Calculated properties

Within HSE06 on r2SCAN+rVV10 geometries, Sr+Sn co-substituted GaN in the zinc blende structure (cation site fractions: Sr 25%, Sn 25%) (0 GPa, Ga$_{24}$Sr$_{12}$Sn$_{12}$N$_{48}$ quasirandom supercell, single configuration) (remark: not checked against measurements) is found to have a VBO vs. wurtzite phase, anion-site alignment of -0.02 eV and a LUMO level relative to the wurtzite phase's LUMO, aligned at the anions of 0.05 eV.

GaN in the flat-layer P6_3/mmc-type hexagonal structure (planarity imposed), with Ca on 4.17% and Zr on 4.17% of cation sites (0 GPa, Ga$_{44}$Ca$_{2}$Zr$_{2}$N$_{48}$ quasirandom supercell, single configuration) was studied in HSE06 on r2SCAN+rVV10 geometries (remark: not checked against measurements), where its VBO vs. wurtzite phase, anion-site alignment equals 0.54 eV and its LUMO level relative to the wurtzite phase's LUMO, aligned at the anions equals -0.02 eV.

Within HSE06 on r2SCAN+rVV10 geometries, layered hexagonal (held flat) AlN with Cr on 33.3% of the cation sites (stress-free, one quasi-random Al32Cr16N48 cell) (remark: not checked against measurements; an electronic state is unsure) is found to have a VBO vs. wurtzite phase, anion-site alignment of -0.58 eV and a LUMO level relative to the wurtzite phase's LUMO, aligned at the anions of 0.29 eV.

zinc blende Al$_{0.75}$Sc$_{0.25}$N doped with 8.33% La on the cation sites (0 GPa, Al$_{32}$Sc$_{12}$La$_{4}$N$_{48}$ quasirandom supercell, single configuration) was studied in HSE06 on r2SCAN+rVV10 geometries (remark: not checked against measurements), where its VBO vs. wurtzite phase, anion-site alignment equals -0.12 eV and its LUMO level relative to the wurtzite phase's LUMO, aligned at the anions equals -0.30 eV.

Er-doped layered hexagonal AlN (16.7% of cation sites, layers held flat) (0 GPa, Al$_{40}$Er$_{8}$N$_{48}$ quasirandom supercell, single configuration) was studied in HSE06 on r2SCAN+rVV10 geometries (remark: not checked against measurements; 4f levels left out), where its VBO vs. wurtzite phase, anion-site alignment equals 1.27 eV and its LUMO level relative to the wurtzite phase's LUMO, aligned at the anions equals -0.14 eV.

Within HSE06 on r2SCAN+rVV10 geometries, rs-AlN doped with 8.33 cation% Hf and 8.33 anion% C (0 GPa, Al$_{44}$Hf$_{4}$C$_{4}$N$_{44}$ quasirandom supercell, single configuration) (remark: not checked against measurements) is found to have a VBO vs. wurtzite phase, anion-site alignment of 0.65 eV and a LUMO level relative to the wurtzite phase's LUMO, aligned at the anions of -0.17 eV.

zinc blende GaN doped with 16.7% Sc on the cation sites (0 GPa, Ga$_{40}$Sc$_{8}$N$_{48}$ quasirandom supercell, single configuration) was studied in HSE06 on r2SCAN+rVV10 geometries (remark: not checked against measurements), where its VBO vs. wurtzite phase, anion-site alignment equals -0.08 eV and its LUMO level relative to the wurtzite phase's LUMO, aligned at the anions equals -0.22 eV.

Within HSE06 on r2SCAN+rVV10 geometries, rs-AlN with 41.7 cation% Lu (0 GPa, Al$_{28}$Lu$_{20}$N$_{48}$ quasirandom supercell, single configuration) (remark: not checked against measurements) is found to have a VBO vs. wurtzite phase, anion-site alignment of 1.01 eV and a LUMO level relative to the wurtzite phase's LUMO, aligned at the anions of -0.64 eV.